First-principles data

With AM05, we obtain for Cu$_4$RuAl$_5$ [P4/mmm] a density of states N(E) averaged over approximately E$_F$ ± 0.2 eV of 0.215 states/eV per atom.

With MN12-L, we obtain for Re3Ir [Pm-3m] (-1% biaxial strain in the (001) plane) a density of states N(E) averaged over approximately E$_F$ ± 0.2 eV of 0.691 states/eV per atom and an average electron speed at the Fermi level of 5.785 10⁵ m/s.

Calculations on Rh$_2$NiCu$_2$Al$_5$ [Cm] with GGA-PBEsol yield a density of states N(E) averaged over approximately E$_F$ ± 0.2 eV of 0.395 states/eV per atom.

With HSEsol, we obtain for TiWCo5Pt [Pmm2] a density of states N(E) averaged over approximately E$_F$ ± 0.2 eV of 0.470 states/eV per atom.